Simulation summary

When the (130) surface of CdAs2 (cadmium diarsenide) in C2221 is calculated with r2SCAN meta-GGA, the surface energy is 0.4 J/m².
We ran r²SCAN+rVV10 on a (10-14)-oriented CaAl2Sb2 surface in R-3m and found that its surface energy is 0.6 J/m².